Simulation summary

crystal & system & method & remark & ω_max of H (harmonic) [1/cm] & net charge on H by Bader partitioning [e] \\
\hline
low-density amorphous InGaZnO4 (mass density 4.75 g/cm³) containing an H_i defect & -1 charge state, H–In bond length 1.73 Å, shortest H···O distance 3.16 Å & r²SCAN & a learned potential made the glass; this method's wavenumbers just missed their lab check & 1770 & -0.35 \\